{"formula": "aqueous conversion of [Ru(C2H7NO)2(H2O)2]²⁺ (octahedral, singlet, ligand bound by 2 alcohol OH and 2 amine N, protonated at coordinated alcohol O ×2) to [Ru(C2H7NO)2(H2O)4]²⁺ (octahedral, singlet, ligand bound by 2 amine N, protonated at alcohol O ×2)", "case": "balanced by liquid water; ligand, in any protonation state: ethanolamine", "xc": "PBE0-D3(BJ)/SMD//B3LYP-D4 with no outer waters", "remark": "not checked against measurements", "standard Gibbs energy change (ΔG°, 25 °C) [kJ/mol]": 35.2}